First-principles data

## isolated slab with 6 metal-atom layers built from bulk ferroelectric Pca21 HfO2 in the (111) orientation, polar axis c, 1×2 cell, with 2 × (OH⁻ added on the positive face and H⁺ added on the negative face), doped with 2 Y for Hf and 1 O vacancy per 90 Å² cell, dopants in the middle layers
PBEsol on r²SCAN+rVV10 geometries results
remark: not checked against measurements
solution energy (taking up bixbyite Y2O3 and giving off monoclinic HfO2): 0.540 eV per Y

## freestanding ZrO2 membrane with (001) faces and 6 cation layers, derived from the monoclinic P21/c polymorph, 2×1 cell, bare, doped with 2 Y for Zr and 1 O vacancy per 54 Å² cell, dopants in the middle layers
PBEsol on r²SCAN+rVV10 geometries results
remark: not checked against measurements; the doped film is only metastable
solution energy (taking up bixbyite Y2O3 and giving off monoclinic ZrO2): 0.430 eV per Y
magnitude of the change on doping in the vacuum-level step: 0.05 eV